Q: What does PET-OMATPES, in a cluster expansion on structures that the potential relaxed and DFT didn't give for Mn2Co3Al (Cmmm) (pair: Al Mn)?
A: The antisite concentration at 1000 K from a cluster expansion fitted to a machine-learned potential is 66.6 % and the ordering energy from an MLIP-based cluster expansion is -1 meV/atom.